Computed values

We ran optB88-vdW//rev-vdW-DF2 on MoBr4* → MoBr3* + Br* on Mo(110) precovered with 10.7 H/nm² (1.12 nm² cell) (remark: the same calculation in rev-vdW-DF2 missed its lab check on clean surfaces' barriers; any barrier to entering the layer is left out) and found that its transition-state energy relative to the gas-phase reactant is -4.21 eV.

We ran optB88-vdW//rev-vdW-DF2 on Ru(acac)2(CO)2* → Ru(acac)(CO)2* + acac* on Ru(0001) with 12.6 Si nm⁻² preadsorbed (1.59 nm² cell, acac: acetylacetonate) (remark: the same calculation in rev-vdW-DF2 missed its lab check on clean surfaces' barriers; the layer has a lower arrangement that the search missed; the search may have missed a lower arrangement of the layer; the path may rise further; only an estimate, as no saddle converged) and found that its transition-state energy relative to the gas-phase reactant is -0.45 eV.

We ran RPBE//rev-vdW-DF2 on Ir(CH2CHCH2)3* → Ir(CH2CHCH2)2(CH2CCH2)* + H* on Ir(111) precovered with 3.7 NH/nm² (1.61 nm² cell) (remark: counts from the reactant's rearranged layer; the top may be too high, as its layer is in a higher form than the reactant's; the search may have missed a lower arrangement of the layer; the barrier may be too low, as DFT didn't follow the whole path; any barrier to entering the layer is left out) and found that its transition-state energy relative to the gas-phase reactant is 1.57 eV.

When HCOOH* dissociation into HCOO* + H* on the Rh(111) surface at an acac coverage of 1.3 nm⁻² (1.57 nm² cell, acac: acetylacetonate) is calculated with RPBE//rev-vdW-DF2 (remark: any barrier to entering the layer is left out), the transition-state energy relative to the gas-phase reactant is 0.38 eV.